Calculated properties

When TaNbO$_{5}$ [Pmc2$_{1}$] is calculated with DFT (PBE), the energy of mixing from Ta2O5 and Nb2O5 in the Pbam structure is 1.447 meV/atom.